Calculated properties

With r2SCAN on HSE06 geometries, we obtain for a pair made of an arsenic atom occupying a silicon lattice site and a fluorine atom occupying an oxygen lattice site (AsSi–FO) in alpha-quartz silica (charge +1, spin 1/2, about C1 symmetry, nucleus: O with 1 Si at 1.66 Å and 1 As at 1.69 Å, 1.69 Å from the atom with the most spin) (remark: this charge is never the stable one) a quadrupole coupling eQVzz/h of ¹⁷O of -7.92 MHz and a net spin on the atom (in its Voronoi cell) of 0.140 electrons. With r2SCAN on HSE06 geometries, we obtain for Ge on Al's site in α-Al2O3 (R-3c) (charge -2, spin 1/2, about C3 symmetry, nucleus: O with 3 Al at 1.78 to 1.86 Å, 2.73 Å from the atom with the most spin, mean of 3 alike) (remark: this charge is never the stable one) a quadrupole coupling eQVzz/h of ¹⁷O of 3.22 MHz and a net spin on the atom (in its Voronoi cell) of 0.043 electrons. Calculations on the hafnium self-interstitial (Hf_i) in monoclinic hafnium oxide (P21/c) (charge -1, spin 1/2, about C1 symmetry, nucleus: O with 4 Hf at 2.14 to 2.28 Å, 3.55 Å from the atom with the most spin) with r2SCAN on HSE06 geometries yield a quadrupole coupling eQVzz/h of ¹⁷O of 0.39 MHz and a net spin on the atom (in its Voronoi cell) of 0.042 electrons.